DFT results

* Ir2Lu (Fd-3m), r²SCAN geometry: DFT-HSE06 resistivity–mean free path product, constant-λ approximation 21.7 ×10⁻¹⁶ Ω m²
* dried amorphous SiO2 substrate with exposed, strained silicon sites and 1.4 × 10¹⁴ free OH groups per cm², surface Si atom (bonded to 3 O, and to N of the adsorbate; 1.4 Å below the adsorbate-free surface's top heavy atom) beside reacted Mo(NMe2)4 (split into C6H18MoN3 (on O) and C2H6N (on Si)), surface coverage 0.69 nm⁻²: PBEsol ΔSCF on r²SCAN+rVV10 geometries (remark: its lab check passed, but had no case like this; one small patch, and a learned potential made the glass; the surface is metastable, as it has a lower form; other products may be lower; less sure, as electrons probably drifted into a level that the hole pulls down) binding energy Eb of the silicon 2p3/2 level with respect to the vacuum level of the surface without adsorbates (calibrated to one measured line) 107.91 eV, Si 2p3/2 binding energy shift relative to the substrate peak -0.66 eV